Simulation summary

According to HSE06 on r2SCAN+rVV10 geometries, ZrSSe (Se-Zr-S from the top) on SnSe2 in the AbC AbC stacking (stacking listed bottom to top, anions in uppercase, layers strained to a common in-plane lattice constant) (remark: not checked against measurements) has a VBM with respect to the top-side vacuum level (at 0.24 of the way from Γ to M) of -6.483 eV, a fraction of the VBM state localized on layer 1 from the bottom of 99 %, a fraction of the VBM state localized on layer 2 from the bottom of 1 %, a conduction band minimum at M relative to the top vacuum level of -5.143 eV, a fraction of the CBM probability density in layer 1 from the bottom of 56 % and a fraction of the CBM probability density in layer 2 from the bottom of 44 %.